With DFT-PBEsol, we obtain for the band of the rock of SiH3 bonded to Si (2 modes per cell) at the reacting site after the step SiH4(g) → SiH3* + H* (at the two atoms of one dimer (bare Si and bare Si)) on clean Si(001)-2×1 (2.4 nm² cell) (remark: not checked against measurements; the product may have lower forms; rough, from few k-points) an IR intensity per cell summed over both in-plane directions of 16 km/mol.